First-principles data

According to r2SCAN with HSE06 band edges, O vacancy in Y3BiO7 [P-1] (site 2i at 0.45 0.36 0.66) (remark: further charges may be stable) has an E(+2/0) - E_VBM of 1.88 eV and an E_CBM - E(+2/0) of 1.17 eV.

According to DFT (r2SCAN), the YCu7O12 (211) surface [Im-3, No. 204] (O termination above 2 Cu (out of YCu3) and O, from the bulk band edges) has a valence band maximum below the vacuum level of 6.59 eV.

According to r2SCAN with HSE06 band edges, the O self-interstitial (O_i) in SrMgB2O5 [P2_1/c, No. 14] (remark: further charges may be stable) has a N_unpaired (q = 0) of 0.00, a N_unpaired (q = -1) of 1 and a N_unpaired (q = -2) of 0.00.

According to r2SCAN+rVV10 with HSE06 band edges, a vacant Te site (Va_Te) in ZnTe (in the growth limit that most favours this defect) has a formation energy (E_F = E_g/2) of 2.47 eV.